Simulation summary

rhombohedral ordered Sn₀.₁₈₇₅Si₀.₃₁₂₅Ge₀.₅ (No. 160), point defect As_Ge (site 5 of 8), on 1 of 24 sublattice sites
functional: DFT (PBEsol)
remark: doubtful: it relaxed to a cell whose proportions differ from the given one's by over 8%
density of electronic states g(E) within roughly 0.4 eV on either side of the Fermi level: 0.154 states/eV per atom